First-principles data

## ordered VS0.5Se1.5, two-dimensional crystal
PW91 results
remark: doubtful
WF: 5.46 eV